crystal, space group, functional, result
NiLaSi, P2_1/c, DFT (r2SCAN), imaginary part of the interband dielectric function at 0.5 eV 59; imaginary part of the interband dielectric function at 0.75 eV 38; imaginary part of the interband dielectric function at 1 eV 28; imaginary part of the interband dielectric function at 1.25 eV 27; imaginary part of the interband dielectric function at 1.5 eV 23; imaginary part of the interband dielectric function at 2 eV 18
Bi2ZnSr, I4/mmm, r2SCAN+rVV10, imaginary part of the interband dielectric function at 0.5 eV 23; imaginary part of the interband dielectric function at 0.75 eV 13; imaginary part of the interband dielectric function at 1 eV 5.2; imaginary part of the interband dielectric function at 1.25 eV 3.2; imaginary part of the interband dielectric function at 1.5 eV 4.3; imaginary part of the interband dielectric function at 2 eV 9.1
CuNi4Y2Sb3, P-4m2, DFT (r2SCAN), imaginary part of the interband dielectric function at 0.5 eV 74; imaginary part of the interband dielectric function at 0.75 eV 41; imaginary part of the interband dielectric function at 1 eV 26; imaginary part of the interband dielectric function at 1.25 eV 22; imaginary part of the interband dielectric function at 1.5 eV 17; imaginary part of the interband dielectric function at 2 eV 11
Zr6CN5, C2/m, DFT (r2SCAN), imaginary part of the interband dielectric function at 0.5 eV 171; imaginary part of the interband dielectric function at 0.75 eV 34; imaginary part of the interband dielectric function at 1 eV 11; imaginary part of the interband dielectric function at 1.25 eV 5.3; imaginary part of the interband dielectric function at 1.5 eV 2.9; imaginary part of the interband dielectric function at 2 eV 1.2
SmRhZn, Pnma, DFT (r2SCAN), imaginary part of the interband dielectric function at 0.5 eV 69; imaginary part of the interband dielectric function at 0.75 eV 46; imaginary part of the interband dielectric function at 1 eV 35; imaginary part of the interband dielectric function at 1.25 eV 27; imaginary part of the interband dielectric function at 1.5 eV 24; imaginary part of the interband dielectric function at 2 eV 23
YCu6Si2, P4/mmm, DFT (r2SCAN), imaginary part of the interband dielectric function at 0.5 eV 69; imaginary part of the interband dielectric function at 0.75 eV 47; imaginary part of the interband dielectric function at 1 eV 27; imaginary part of the interband dielectric function at 1.25 eV 20; imaginary part of the interband dielectric function at 1.5 eV 19; imaginary part of the interband dielectric function at 2 eV 11
ZnPt5, Cmmm, DFT (r2SCAN), imaginary part of the interband dielectric function at 3 eV 12; imaginary part of the interband dielectric function at 5 eV 4.7
Y2PSe, R-3m, DFT (r2SCAN), imaginary part of the interband dielectric function at 3 eV 5.2; imaginary part of the interband dielectric function at 5 eV 7.9